the aqueous cleavage of the Si-Si bond of SiF3-SiH2F (a cluster model of silicon) by F⁻, 3 further explicit waters, etchant at 1 mol/L, associative path by ωB97M-V/SMD//B3LYP-D4 (remark: this method missed its lab check) => G_rel of the 1st intermediate (adduct, T = 25 °C, referenced to separated reactants) -38.9 kJ/mol, ΔG of TS2 vs. separated reactants (Si–O formation, 25 °C) -26.5 kJ/mol, ΔG of the second intermediate vs. separated reactants (adduct, 25 °C) -30.5 kJ/mol, INT3 free energy at 25 °C referenced to infinitely separated reactants (after bond scission, with a new group on the reaction center) 10.9 kJ/mol, Gibbs free energy of the fourth transition state (2 H transfers) relative to the separated reactants at 25 °C 20.8 kJ/mol, Gibbs free energy of the product complex relative to the separated reactants at 25 °C -158.6 kJ/mol
monoclinic ZrO₂ (P2₁/c), substitutional palladium on the zirconium site (Pd_Zr), charge +1, spin 1/2, about C1 symmetry, nucleus: Zr with 7 O at 2.04 to 2.30 Å, 4.78 Å from the atom with the most spin by PBEsol on HSE06 geometries (remark: a lower, rearranged state exists) => net spin within the atom's Voronoi cell 0.000 electrons
protonolysis reaction Al(C₂H₅)₃ + CH₃C(O)OH → Al(CH₃C(O)O)(C₂H₅)₂ + C₂H₆ in the gas phase by PBE0-D3(BJ)//ωB97X-D3(BJ) (remark: the same calculation in ωB97M-V missed its lab check on activation energies) => enthalpic barrier at 298 K from infinitely separated reactants along the singlet reaction path -98.1 kJ/mol
P in place of an interfacial Sc atom in the Al₃Sc(111)/Ru(0001) coincidence cell, one solute atom per 0.87 nm², matched at 3:13 surface cells, rotated by 16.1°, Ru strained by 2.7% and 2.7% by GGA-PBEsol (remark: not checked against measurements; an idealized interface, with no sites tried inside the Ru; the solute relaxes over 1 Å off that site) => impurity segregation energy at the most favourable site with respect to a substitutional lattice site in bulk Al₃Sc (negative = exothermic) -1.85 eV
amorphous indium gallium zinc oxide with an atomic ratio of In:Ga:Zn = 2:1:1, O atom (neighbours Zn at 1.87 Å (which has 4 O), Ga at 1.93 Å (5 O), In at 2.11 Å (5 O); 2.56 Å from the defect) at interstitial H (charge -1; as H on metal; nearest metals In at 1.8 Å, In at 2.1 Å, In at 2.8 Å, Ga at 3.1 Å and In at 3.2 Å) by LAK ΔSCF on r2SCAN geometries (remark: not checked against measurements; a learned potential made the glass; usually not the lowest form at this charge; without the cell's charged background, about 0.2 eV higher per unit of positive charge) => EB(O 1s) − ⟨EB(O 1s, defect-free film)⟩ -0.45 eV
gaseous Mn(SiH3)(CO)4, name: tetracarbonyl(silyl)manganese by ωB97M-V//ωB97X-D3(BJ) (remark: not checked against measurements; the double hybrid and the other functionals disagree) => EA (vertical) 2.02 eV
cubic Y₂O₃, substitutional nitrogen on the oxygen site adjacent to substitutional nitrogen on the oxygen site (N_O–N_O), charge +1, spin 1/2, about C2 symmetry, nucleus: Y with 5 O at 2.23 to 2.30 Å and 1 N at 2.46 Å, 2.46 Å from the atom with the most spin, mean of 4 alike by HSE06 hybrid DFT => net spin within the atom's Voronoi cell 0.023 electrons, spin-up minus spin-down s occupation in the atom's PAW sphere 0.004 electrons, l = 1 component of the spin population in the atom's PAW sphere 0.015 electrons, d-orbital spin population in the atom's PAW sphere 0.016 electrons, f-orbital spin population in the atom's PAW sphere 0.003 electrons
anatase TiO₂ (I4₁/amd), substitutional aluminum on the titanium site adjacent to substitutional yttrium on the titanium site (Al_Ti–Y_Ti), in its lowest form at each charge by DD-r2SCAN (remark: not checked against measurements) => lowest principal value of the defect elastic dipole, q = -2, Fermi energy at the valence-band maximum (expansion positive) 13.2 eV, middle eigenvalue of the elastic dipole tensor, charge state -2, EF at the valence band maximum (positive for lattice expansion) 19.3 eV, P1 in the -2 charge state for EF = Ev (elastic dipole principal values ordered P1 ≥ P2 ≥ P3, positive for dilatation of the crystal) 20.1 eV
a-Al₂O₃ on a-In₃GaZn₂O₈, O atom (bonded to 1 H at 0.98 Å, 2 In at 2.11 to 2.26 Å and 1 Zn at 2.18 Å; bonded to the added H; 6.2 Å into the amorphous In3GaZn2O8 from the interface) at an O vacancy with added 2 H (charge +4; 6.8 Å into the amorphous In3GaZn2O8 from the interface) in a stack by HSE06 ΔSCF (remark: atoms' shifts narrowly missed their lab check; one small model of the interface; includes a wider rearrangement of the stack; an unsure alignment; the passivant doesn't stay bonded at the defect; the defect has rebonded away from its first site) => O 1s chemical shift from the average binding energy in the bulk-like region of the amorphous In₃GaZn₂O₈ in the absence of the defect 2.34 eV
zircon-type ZrSiO₄, missing silicon atom (v_Si), net spin 0 μB at charge -2 and 1 μB at charge -3, in a metastable form at charge -2 by r2SCAN + one-dimensional multiphonon theory with HSE06 coupling (remark: one charge is never the lowest (negative U); a lower electronic state was found; the carrier changes its orbital on the way; one vibration describes it poorly; near or past the s-wave limit, so it only shows fast capture; such values missed their lab check badly, and real capture can be far faster) => direct nonradiative multiphonon hole capture cross section at room temperature, initial charge state -3 4.7e-12 cm²
bilayer of BiTeBr (Br-Bi-Te from the bottom) on BiTeBr (Te-Bi-Br from the bottom) in AbC AbC stacking, sites lettered from the bottom, anions in capitals by DFT-LDA (remark: not checked against measurements) => valence band maximum with respect to the top-surface vacuum level -5.830 eV, CBM vs. vacuum (top surface) -4.369 eV
Ir (Fm-3m), Cl-O pair (Cl off-centre on a vacant Ir site and O off-centre on a vacant Ir site), 108-site supercell, 2.23 Å apart, on lattice sites 2.72 Å apart, sharing no host neighbours, Cl beside 4 Ir, O beside 2 Ir by r2SCAN meta-GGA => excess relaxation volume of the pair over the two separated defects combined -0.5 Å^3, maximum host-atom displacement 0.12 Å, Bader charge on Cl -0.22 e, d_min(Cl-Ir) 2.37 Å, distance of the chlorine atom from its nominal lattice position 0.64 Å, Bader charge on O -0.77 e